- Nb6Ni7 (R-3m), (10-11) surface, 4.1 Å film: r²SCAN average nearest-neighbor distance ⟨d_NN⟩ 2.440 Å, distance between the top and bottom atomic planes of the slab 3.238 Å, shortest interatomic distance d_min 2.373 Å
- AlTi3C2 MAX phase, sulfur on the carbon site, substituted fraction x = 1/16: r²SCAN substitution energy E_sub 0.08 eV
- Ba3Si6N2O12 (P-3), carbon on the nitrogen site, substituted fraction x = 1/4: PBE0 calculated ε(lowest unoccupied) − ε(highest occupied) 3.583 eV, cell spin magnetic moment 1 Bohr magnetons, largest atomic spin magnetic moment 0.370 Bohr magnetons
- Ba2N(10-11) slab (R-3m), thickness t = 6.7 Å: SOGGA surface energy per unit area 0.29 J/m^2